DFT results

* Zr3CuAl3Ge2 (P-62m), neutral Al antisite on the Ge site (Al(Ge)), vs. pure elements, 27 atoms/cell: GGA-PBEsol formation energy E_f 0.73 eV
* Ir3Ni5 (Cmmm), neutral Ir vacancy (next to 2 Ir and 10 Ni), 32-atom cell, Ni-rich: SevenNet-l3i5 (machine-learned potential) formation energy E_f 1.15 eV
* Mg6TiO8 (Fm-3m), neutral interstitial H atom (H(i)), vs. pure elements, 30 atoms/cell: r²SCAN+rVV10 formation energy E_f 1.68 eV
* Ru2O5 (C2/m), neutral vacancy on the Ru sublattice (V(Ru)), O-rich case, periodic cell with 28 atoms: MACE-MPA-0 (machine-learned potential) formation energy E_f 0.31 eV